Simulation summary

Fe2CoPd (Cmmm) | BLYP | DOS within ~0.2 eV of EF 0.973 states/eV per atom | mean Fermi velocity ⟨vF⟩ 2.871 10⁵ m/s | spin polarization ratio near the Fermi energy -72.01 % | max. atomic spin moment ms 2.771 μB
RuSn2 (I4/mcm), ε_biax = +1% in the (110) plane | DFT-HSE06 | DOS within ~0.2 eV of EF 0.464 states/eV per atom | total energy per atom referenced to zero strain 3.087 meV atom⁻¹ | direction-averaged in-plane stress σip (positive for tension) 2.570 GPa
Ni2Cu2Al (I4/mmm), +2% biaxial strain in the (001) plane, other dimensions held | r2SCAN+rVV10 | DOS within ~0.2 eV of EF 0.439 states/eV per atom | total energy per atom referenced to zero strain 10.25 meV atom⁻¹ | direction-averaged in-plane stress σip (positive for tension) 6.974 GPa
NbSe (P-6m2) | DFT-PBEsol | DOS within ~0.2 eV of EF 0.669 states/eV per atom | mean Fermi velocity ⟨vF⟩ 5.156 10⁵ m/s
VIrAl2 (P4/mmm) | r2SCAN-L | DOS within ~0.2 eV of EF 0.743 states/eV per atom | mean Fermi velocity ⟨vF⟩ 3.686 10⁵ m/s
GaP (Fm-3m), at the lattice parameters of InP | DFT-HSE06 | DOS within ~0.2 eV of EF 0.539 states/eV per atom | mean Fermi velocity ⟨vF⟩ 9.154 10⁵ m/s
Sc2AgZn (Cmcm) | N12 | DOS within ~0.2 eV of EF 0.889 states/eV per atom
Ti2W3C5 (Amm2) | r2SCAN+D3(BJ) | DOS within ~0.2 eV of EF 0.641 states/eV per atom